URuSi in No. 62
functional: DFT-PBEsol
remark: doubtful: the cells may be in different spin or electronic states, so their differences needn't come from the stated change
DOS near E_F (about ±0.4 eV): 1.518 states/eV per atom

Sc₄InSeS₂ in No. 10
functional: DFT-PBEsol
DOS near E_F (about ±0.4 eV): 0.525 states/eV per atom